Calculated properties

## Ta2Ti4CN2 [C2]
PBEsol+DMFT results
largest lasting moment of a d shell in the paramagnet: 0.126 μB
largest instantaneous moment of a d shell: 1.565 μB
mass enhancement of the quasiparticles: 1.131